At the diffusion Monte Carlo on cohesion (with LDA's fixed nodes) level, cubic BaZrO3 shows an atomisation energy per atom calculated with diffusion QMC of 6.87 eV/atom.
According to HSE06, NaAlSnS4 (I-4) has a computed lowest direct bandgap of 3.59 eV.
According to HSE06, monoclinic Dy2O3 (remark: 4f levels left out) has a computed lowest direct bandgap of 5.83 eV. Experiment gives Dy2O3 (Ia-3) a band gap of 4.8 eV.
At the r²SCAN level, cubic Rb2TiF6 (Fm-3m) shows an atomic volume of 17.5 Å3/atom.